Computed values

GaSb, $\mathrm{H_{i}}$, trigonal C_3v center, charge q = +1
functional: DFT (r2SCAN)
length of the H–Sb bond at the defect center in a supercell of 64 lattice sites with single-k-point sampling: 1.770 Å
total spin magnetic moment: 0 Bohr magnetons